Computed values

[PBEsol+D3(BJ)] LiBGeO4 (I-4): computed smallest direct gap = 4.905 eV
[PBEsol+D3(BJ)] Cs2MgI3Cl (Immm): formation energy = -2.00 eV/atom
[HSE06 hybrid DFT] ordered Sn0.4Si0.1Ge0.5 (Imm2), ε_biax = -1% in the (010) plane: energy relative to the unstrained cell = 2.314 meV/atom, mean in-plane stress, positive in tension = -1.373 GPa
[PET-MAD-S 1.6 (machine-learned potential)] ScNb5 (Cmmm): bulk modulus = 118 GPa
[HSE06 hybrid DFT] Sc2SbBi (P63/mmc), ε_biax = +1% in the (0001) plane: density of states within about 0.2 eV of the Fermi level = 0.142 states/eV per atom, energy relative to the unstrained cell = 1.844 meV/atom, mean in-plane stress, positive in tension = 1.067 GPa
[r2SCANh] Ga2Se2Te (I41md), -4.5% biaxial (110) strain at constant perpendicular cell length: computed band gap = 2.40 eV
[MACE-MPA-0 (machine-learned potential)] Ag2Cu5 (I4/mmm): shear modulus (Hill average) = 30.88 GPa, Young's modulus (Hill average) = 84.74 GPa, elastic constant C11 = 153.8 GPa, elastic constant C12 = 70.83 GPa, elastic constant C13 = 106.4 GPa, elastic constant C33 = 118.5 GPa
[DFT (PBEsol)] CsCdAs (P4/nmm) (remark: without LO-TO splitting): highest zone-center phonon = 169 cm-1
[r2SCAN meta-GGA] Na2MnSnCl6 (R3), on the lattice of Na2MnSnBr6 (remark: without LO-TO splitting): highest zone-center phonon = 240 cm-1
[PET-OMat-S (machine-learned potential)] BaSrMg4In2Ga2 (Amm2): volume = 27.5 Å³/atom
[PET-MAD-S 1.6 (machine-learned potential)] Cd3Zn2STe4 (Cm), -2.4% biaxial strain in the (010) plane: energy relative to the unstrained cell = 8.245 meV/atom, mean in-plane stress, positive in tension = -1.865 GPa
[DFT-LDA] antiperovskite Sr3SnO (Pm-3m): volume = 25.4 Å³/atom
[PET-MAD-S 1.6 (machine-learned potential)] In2C (P63/mmc): volume = 18.7 Å³/atom
[r2SCAN meta-GGA] VTaMoRu (P4mm): density of states within about 0.2 eV of the Fermi level = 0.374 states/eV per atom, mean Fermi velocity = 3.977 10⁵ m/s, Drude plasma energy (mean over directions) = 4.250 eV, Drude plasma energy (in the basal plane) = 4.268 eV, Drude plasma energy (along c) = 4.214 eV, resistivity times mean free path, ρλ (mean over directions) = 15.82 10⁻¹⁶ Ω m²
[HSE06+D3] ZrSSe (P3m1): lattice constant a = 3.717 Å, lattice constant c = 6.170 Å, density = 4.549 g/cm³, mean distance to the nearest neighbour = 2.598 Å, shortest distance from Zr to another atom = 2.554 Å
[WC] PbCdSn2Se4 (P2/m): formation energy = -0.46 eV/atom
[DFT (PBEsol)] BeAlGaTe3Se (P1): volume = 26.5 Å³/atom
[PET-MAD-S 1.6 (machine-learned potential)] Y2ScInN4 (P4/mmm) (remark: without LO-TO splitting): highest zone-center phonon = 489 cm-1
[r2SCAN meta-GGA] tantalum trialuminide (P4/mmm) (remark: without LO-TO splitting): highest zone-center phonon = 304 cm-1
[r2SCAN0] GaAl4Sb5 (I-4m2): computed smallest direct gap = 2.213 eV [experiment: Al0.8Ga0.2Sb (alloy, F-43m): band gap 1.49 eV (300 K, cast ingot, p-type 8.6e17 to 2.8e18 cm-3, optical)]
[HSE06 hybrid DFT] WAlO4 (C2/m), +1% biaxial strain in the (001) plane: computed band gap = 2.31 eV
[GW (G0W0@r2SCAN)] CsAg2F3 (Immm): computed band gap = 2.82 eV
[r2SCAN+rVV10] BiSb3STe5 (Pm): electron effective mass = 0.11 m_e
[PET-MAD-S 1.6 (machine-learned potential)] AgInZrTe3 (P21/m): volume = 29.9 Å³/atom
[HSE06 hybrid DFT] Ni5GeSn (P4/mmm): volume = 12.9 Å³/atom
[MACE-MPA-0 (machine-learned potential)] CaHfCu4Al2 (P-6m2): shear modulus (Hill average) = 41.76 GPa, Young's modulus (Hill average) = 105.7 GPa, elastic constant C11 = 161.2 GPa, elastic constant C12 = 64.39 GPa, elastic constant C13 = 46.95 GPa, elastic constant C33 = 82.02 GPa
[DFT (PBEsol)] tin (Cmcm): bulk modulus = 36 GPa [experiment: Sn (I41/amd): bulk modulus 58.2 GPa (cast)]
[HSE06 hybrid DFT] MgHg3S2Te2 (Pm), +1.6% biaxial strain in the (001) plane, other dimensions held: computed smallest direct gap = 0.421 eV
[SevenNet-0 (machine-learned potential)] ScCo4Au (F-43m): longitudinal speed of sound in a polycrystal = 4.836 km/s, transverse speed of sound in a polycrystal = 2.129 km/s, elastic Debye temperature = 300.4 K
[DFT (PBEsol)] AlLa (Pm-3m), using the MgLa cell parameters: resistivity at 300 K = 30.1 μΩ cm
[optB88-vdW] YCo2Si2 (I4/mmm), on the lattice of YAu2Si2: density of states within about 0.2 eV of the Fermi level = 0.675 states/eV per atom, spin polarisation near the Fermi level = 15.02 %, largest spin moment on one atom = 0.603 μB
[HSE06 hybrid DFT] HfTaIn4 (P4/mmm), ε_biax = -1% in the (001) plane: computed band gap = 0.00 eV